Computed values

half-Heusler HfRhBi / r²SCAN / mean atomic volume: 21.6 Å³/atom